DFT results

* NaGaTi2O6(010) surface (space group Cmcm): band alignment in G0W0 (on r2SCAN's bands) IP (G0W0, most stable surface) 6.82 eV, electron affinity χ of the lowest-energy surface from G_0W_0 1.43 eV
* ScSF(102) surface (space group P42/mmc): r2SCAN γ_surf 0.84 J m⁻²